Computed values

| formula | symmetry | case | theory | remark | net spin on the atom (in its Voronoi cell) [electrons] |
|---|---|---|---|---|---|
| HfO2 | Pca21 | Sc on Hf's site next to a vacancy of O, charge +2, spin 1/2, on the O site with 3 Hf at a mean 2.10 Å, about C1 symmetry, nucleus: O with 2 Hf at 2.06 to 2.18 Å and 1 Sc at 2.09 Å, 2.73 Å from the atom with the most spin | r2SCAN on HSE06 geometries | the electron may be partly the host's own | 0.028 |